[DFT-LDA] Y₄AsPSe₂ [P2/m, #10]: electronic density of states near the Fermi level (within about 0.4 eV) = 0.324 states/eV per atom
[r²SCAN+SOC] MoTa₆ [R3̄m, #166], substitutional tungsten on the tantalum site (W_{Ta}) (next to 3 Mo and 11 Ta), sublattice concentration 1/24: electronic density of states near the Fermi level (within about 0.4 eV) = 1.094 states/eV per atom
[TASK] RhIrMnTa [I4̄m2, #119], neutral iridium-on-tantalum antisite defect (Ir_{Ta}), 32-atom simulation cell: electronic density of states near the Fermi level (within about 0.4 eV) = 0.505 states/eV per atom, spin polarization around the Fermi energy = -12.44 %, total spin moment per cell = 0.690 Bohr magnetons, largest local magnetic moment (spin contribution) = 3.981 Bohr magnetons
[DFT-LDA] Mg6Y2Zr [P6/mmm]: electronic density of states near the Fermi level (within about 0.4 eV) = 0.801 states/eV per atom